Calculated properties

TiSi2O6 (space group C2) was studied in PBE, where its volume per atom equals 15.4 Å3/atom.

ZrHf3O8 (space group P2/m) was studied in vdW-DF-cx (remark: doubtful: it includes the strain energy of another functional's geometry), where its heat of formation equals -3.68 eV atom⁻¹.